DFT results

PBEsol on HSE06 geometries predicts that an Au_Si center in α-quartz SiO2 (space group P3_221) (charge 0, spin 1/2, about C1 symmetry, nucleus: O with 1 Si at 1.61 Å and 1 Au at 1.92 Å, part of the defect, 2.64 Å from the atom with the most spin) has an isotropic ¹⁷O hyperfine coupling a of -2.28 MHz, an axial ¹⁷O hyperfine coupling b (A∥ = a + 2b) of -5.55 MHz, a quadrupole coupling eQVzz/h of ¹⁷O of -7.83 MHz and a net spin on the atom (in its Voronoi cell) of 0.035 electrons.
r²SCAN on HSE06 geometries predicts that a V_Al center in alpha-Al2O3 (charge -2, spin 1/2, about C1 symmetry, nucleus: O with 4 Al at 1.84 to 1.98 Å, 2.62 Å from the atom with the most spin) (remark: in a test radical the isotropic part was over 25% off the all-electron value) has an isotropic ¹⁷O hyperfine coupling a of -1.63 MHz and an axial ¹⁷O hyperfine coupling b (A∥ = a + 2b) of -4.11 MHz.
HSE06 hybrid DFT gives the V_O–Al_Hf complex in monoclinic HfO2 (space group P2_1/c) (charge 0, spin 1/2, on the O site with 3 Hf at a mean 2.08 Å, about C1 symmetry, nucleus: O with 1 Al at 1.84 Å and 2 Hf at 2.04 to 2.14 Å, 4.02 Å from the atom with the most spin) an isotropic ¹⁷O hyperfine coupling a of -11.3 MHz, an axial ¹⁷O hyperfine coupling b (A∥ = a + 2b) of -1.45 MHz, a quadrupole coupling eQVzz/h of ¹⁷O of -1.48 MHz, a field-gradient asymmetry η of 0.36, a net spin on the atom (in its Voronoi cell) of 0.026 electrons and a net s spin on the atom (in its PAW sphere) of 0.001 electrons.
DD-PBE0 on HSE06 geometries gives Co on Ga's site in beta-Ga2O3 (space group C2/m) (charge -1, spin 3/2, on the Ga site with 6 O at a mean 2.00 Å, about Cs symmetry, nucleus: O with 2 Ga at 1.80 to 1.89 Å and 1 Co at 2.05 Å, 2.05 Å from the atom with the most spin, mean of 2 alike) an isotropic ¹⁷O hyperfine coupling a of -14.3 MHz, an axial ¹⁷O hyperfine coupling b (A∥ = a + 2b) of -2.62 MHz and a net spin on the atom (in its Voronoi cell) of 0.042 electrons.
HSE06 hybrid DFT predicts that the P_Si–O_C complex in 4H-SiC (4H polytype, charge +2, spin 1/2, on the hexagonal site of C and the quasi-cubic site of Si, about Cs symmetry, nucleus: O with 3 Si at 1.84 Å, part of the defect, 2.62 Å from the atom with the most spin) has an isotropic ¹⁷O hyperfine coupling a of -92.9 MHz, an axial ¹⁷O hyperfine coupling b (A∥ = a + 2b) of -9.86 MHz, a quadrupole coupling eQVzz/h of ¹⁷O of 6.22 MHz, a field-gradient asymmetry η of 0.06, a net spin on the atom (in its Voronoi cell) of 0.086 electrons and a net s spin on the atom (in its PAW sphere) of 0.010 electrons.
DD-PBE0 on HSE06 geometries predicts that a Cu_Zr center in baddeleyite (ZrO2) (charge -2, spin 1/2, about C1 symmetry, nucleus: O with 1 Cu at 1.91 Å and 2 Zr at 1.99 to 2.11 Å, 1.91 Å from the atom with the most spin) has an isotropic ¹⁷O hyperfine coupling a of -42.8 MHz, an axial ¹⁷O hyperfine coupling b (A∥ = a + 2b) of -10.8 MHz, a quadrupole coupling eQVzz/h of ¹⁷O of -2.59 MHz and a net spin on the atom (in its Voronoi cell) of 0.061 electrons.
r²SCAN on HSE06 geometries predicts that a Fe_Ti center in anatase TiO2 (charge -1, spin 5/2, about D2d symmetry, nucleus: O with 2 Ti at 1.90 to 1.91 Å and 1 Fe at 2.04 Å, 2.04 Å from the atom with the most spin, mean of 2 alike) (remark: in a test radical the isotropic part was over 25% off the all-electron value) has an isotropic ¹⁷O hyperfine coupling a of -12.1 MHz and an axial ¹⁷O hyperfine coupling b (A∥ = a + 2b) of -2.59 MHz.
HSE06 hybrid DFT gives Al on Zr's site in HfZrO4 (space group Pc) (polar orthorhombic phase, Hf and Zr in alternate (001) planes, charge +1, spin 1, about C1 symmetry, nucleus: O with 1 Al at 2.03 Å and 2 Hf at 2.17 to 2.32 Å, with the most spin, mean of 2 alike) (remark: a lower, rearranged state exists) an isotropic ¹⁷O hyperfine coupling a of -24.7 MHz, an axial ¹⁷O hyperfine coupling b (A∥ = a + 2b) of -61.5 MHz, a quadrupole coupling eQVzz/h of ¹⁷O of -13.4 MHz, a field-gradient asymmetry η of 0.20, a net spin on the atom (in its Voronoi cell) of 0.818 electrons and a net s spin on the atom (in its PAW sphere) of 0.012 electrons.
HSE06 hybrid DFT gives the H_i–V_Sr complex in antiferrodistortive SrTiO3 (charge 0, spin 1/2, about C1 symmetry, nucleus: O with 2 Ti at 1.88 to 2.09 Å and 2 Sr at 2.67 to 2.68 Å, 2.66 Å from the atom with the most spin) (remark: this charge is never the stable one; some of the distortion may be the host's own) an isotropic ¹⁷O hyperfine coupling a of -9.89 MHz, an axial ¹⁷O hyperfine coupling b (A∥ = a + 2b) of -12.0 MHz, a quadrupole coupling eQVzz/h of ¹⁷O of -1.72 MHz, a field-gradient asymmetry η of 0.74, a net spin on the atom (in its Voronoi cell) of 0.070 electrons and a net s spin on the atom (in its PAW sphere) of 0.002 electrons.
PBEsol on HSE06 geometries gives a Ca_In center in c-In2O3 (charge +1, spin 1, on the In site with 6 O at a mean 2.18 Å, about Ci symmetry, nucleus: O with 4 In at 2.14 to 2.32 Å, 2.68 Å from the atom with the most spin, mean of 2 alike) (remark: a lower, rearranged state exists) an isotropic ¹⁷O hyperfine coupling a of -4.33 MHz, an axial ¹⁷O hyperfine coupling b (A∥ = a + 2b) of -12.8 MHz, a quadrupole coupling eQVzz/h of ¹⁷O of -1.94 MHz and a net spin on the atom (in its Voronoi cell) of 0.164 electrons.
PBEsol on HSE06 geometries predicts that a V_Hf center in HfSiO4 (space group I4_1/amd) (charge -3, spin 1/2, about Cs symmetry, nucleus: O with 1 Si at 1.61 Å and 2 Hf at 2.13 to 2.30 Å, 2.74 Å from the atom with the most spin, mean of 2 alike) (remark: this charge is never the stable one) has an isotropic ¹⁷O hyperfine coupling a of 0.08 MHz, an axial ¹⁷O hyperfine coupling b (A∥ = a + 2b) of -5.04 MHz and a net spin on the atom (in its Voronoi cell) of 0.029 electrons.
DD-PBE0 on HSE06 geometries gives a Cu_Zn center in wurtzite ZnO (space group P6_3mc) (charge +1, spin 1, about C1 symmetry, nucleus: O with 1 Cu at 1.89 Å and 3 Zn at 2.03 to 2.04 Å, 1.89 Å from the atom with the most spin, mean of 2 alike) an isotropic ¹⁷O hyperfine coupling a of -23.3 MHz, an axial ¹⁷O hyperfine coupling b (A∥ = a + 2b) of -19.8 MHz, a quadrupole coupling eQVzz/h of ¹⁷O of -5.10 MHz and a net spin on the atom (in its Voronoi cell) of 0.263 electrons.